| compound | symmetry | system | theory | remark | result |
|---|---|---|---|---|---|
| YCuF$_{6}$ | R$\bar{3}$, rhombohedral | neutral interstitial oxygen, 32-atom supercell, referenced to the pure elements | HSE06 hybrid DFT | doubtful: it includes the strain energy of another functional's geometry | formation enthalpy 2.61 eV |
| Zr$_{2}$TiMoC$_{4}$ | C2/m, monoclinic | neutral carbon vacancy (next to 1 Mo, 2 Ti and 3 Zr), 32-atom supercell, referenced to the pure elements | HSE06 hybrid DFT | doubtful: it includes the strain energy of another functional's geometry | formation enthalpy 0.15 eV |
| Hf$_{3}$InN | Cmcm, orthorhombic | tin incorporated on the indium sublattice, site fraction 1/6 | r2SCAN meta-GGA | - | substitution energy -0.30 eV |
| In$_{4}$NP$_{2}$As | Pmm2, orthorhombic | tellurium incorporated on the phosphorus sublattice, site fraction 1/8 | HSE12 | - | electronic DOS in a window of about ±0.4 eV centered on the Fermi energy 0.084 states/eV per atom |
| NiAg$_{2}$Cu$_{4}$ | R3m, rhombohedral | (11$\bar{2}$0) face, slab thickness = 4.0 Å | r2SCAN+rVV10 | - | computed E$_{g}$ 0.00 eV |
| Sr$_{3}$Ga$_{2}$As$_{4}$ | C2/c, monoclinic | neutral gallium self-interstitial, 36-atom supercell, referenced to the pure elements | r2SCAN meta-GGA | - | formation enthalpy 2.10 eV |
| delafossite copper indium oxide | - | rhodium incorporated on the indium sublattice, site fraction 1/7 | HSE06 hybrid DFT | - | substitution energy 1.63 eV |
| MgLaYAg | P4mm, tetragonal | zinc incorporated on the magnesium sublattice, site fraction 1/8 | r2SCAN meta-GGA | - | substitution energy -0.46 eV |
| VMo$_{4}$Ge$_{3}$ | I4/mcm, tetragonal | (101) face, slab thickness = 8.7 Å | DFT (PBEsol) | - | surface energy per unit area 2.09 J/m² |
| Sc$_{8}$Ru$_{2}$Al | Cm, monoclinic | zirconium incorporated on the scandium sublattice (5-fold site), site fraction 1/24 | DFT (PBEsol) | - | electronic DOS in a window of about ±0.4 eV centered on the Fermi energy 0.908 states/eV per atom |
| L12 Pt$_{3}$Sn | - | lead incorporated on the tin sublattice, site fraction 1/8 | DFT (PBEsol) | - | electronic DOS in a window of about ±0.4 eV centered on the Fermi energy 0.343 states/eV per atom |
| ThIrBi | F$\bar{4}$3m, cubic | - | DFT (PBEsol) | - | incompressibility 122 GPa |
| TiPdP | Pnma, orthorhombic | (001) face, slab thickness = 3.6 Å | HSE06 hybrid DFT | - | electronic DOS in a window of about ±0.2 eV centered on the Fermi energy 0.469 states/eV per atom |
| CaIr$_{2}$O$_{6}$ | P$\bar{3}$1m, trigonal | (11$\bar{2}$0) face, slab thickness = 10.5 Å | DFT-LDA | doubtful: it includes the strain energy of another functional's geometry | surface energy per unit area 1.51 J/m² |
| Ca$_{2}$Zr$_{3}$O$_{8}$ | C2/m, monoclinic | (100) face, slab thickness = 5.2 Å | SevenNet-l3i5 (machine-learned potential) | - | surface energy per unit area 0.68 J/m² |
| copper zinc tin sulphide | Pmn2$_{1}$, orthorhombic | bismuth incorporated on the sulfur sublattice (site 3 of 3), site fraction 1/16 | DFT (PBEsol) | - | substitution energy 2.44 eV |
| SrCaSb | I4/mmm, tetragonal | - | HSE12s | - | computed E$_{g}$ 0.53 eV |
| InPb2I5 | Fmmm | neutral I vacancy (14-fold site), 32-atom cell, from the pure elements | DFT (PBEsol) | - | formation enthalpy 2.25 eV |
| NpIrSn | P$\bar{6}$2m, hexagonal | (10$\bar{1}$0) face, slab thickness = 12.6 Å | optPBE-vdW | - | workfunction 3.53 eV |
| La$_{4}$YGa$_{5}$ | P4/mmm, tetragonal | (101) face, slab thickness = 7.2 Å | r2SCAN meta-GGA | - | workfunction 3.34 eV |
| V$_{8}$Mo | I4/mmm, tetragonal | (100) face, slab thickness = 8.9 Å | DFT (PBEsol) | - | surface energy per unit area 2.84 J/m² |
| Y$_{6}$CSe$_{3}$S$_{2}$ | C2/m, monoclinic | - | DFT (PBEsol) | - | volume 21.0 Å³ per atom |
| FeRh$_{2}$Al$_{8}$ | - | (001)-cut slab, ~11 Å thick, indexed on the ordered crystal's axes, outermost Al replaced by Si | HISS | - | electronic DOS in a window of about ±0.2 eV centered on the Fermi energy 0.155 states/eV per atom; degree of spin polarisation around E$_{F}$ 40.34 %; largest local magnetic moment (spin contribution) 2.738 μB |
| FeAs$_{2}$O | Pmc2$_{1}$, orthorhombic | neutral oxygen vacancy, calculated in a cell of 32 atoms | rVV10 | - | computed energy of the lowest unoccupied state relative to the highest occupied state 0.070 eV |
| TaWMo$_{2}$N$_{4}$ | P$\bar{3}$m1, trigonal | titanium incorporated on the molybdenum sublattice, site fraction 1/8 | DFT (PBEsol) | - | electronic DOS in a window of about ±0.4 eV centered on the Fermi energy 0.329 states/eV per atom |
| Mg5Zr4 | I4/mmm | - | EAM (force field) | - | volume 21.9 Å³ per atom |
| TaMoS2Se2 | P2/m | - | HSE06+D3(BJ) | doubtful: it includes the strain energy of another functional's geometry | heat of formation -0.97 eV atom⁻¹ |
| PdAu$_{2}$Sn$_{4}$ | C2/m, monoclinic | (110) face, slab thickness = 3.9 Å | r2SCAN meta-GGA | - | workfunction 4.44 eV |
| BeZn$_{3}$Se$_{2}$S$_{2}$ | Cmm2, orthorhombic | - | r2SCAN meta-GGA | - | volume 19.7 Å³ per atom |
| Mg$_{3}$La$_{4}$Y | P4/mmm, tetragonal | - | HSE12s | - | electronic DOS in a window of about ±0.4 eV centered on the Fermi energy 1.026 states/eV per atom |
| Rh$_{3}$PtAl$_{4}$ | P4/mmm, tetragonal | (110) face, slab thickness = 4.1 Å | r2SCAN meta-GGA | - | average nearest-neighbor distance ⟨d$_{NN}$⟩ 2.556 angstrom; geometric slab thickness excluding atomic radii 2.122 angstrom; minimum distance between any two atoms 2.545 angstrom |
| Nb3Sb2Te5 | I-43m | Pb substituting for Sb, 1 in 8 | B3LYP | - | computed maximum bandgap in the neighbourhood of the Fermi energy 0.845 eV; computed energy of the lowest unoccupied state relative to the highest occupied state 0.000 eV; net magnetic moment of the simulation cell (spin only) 1 μB; largest local magnetic moment (spin contribution) 0.213 μB |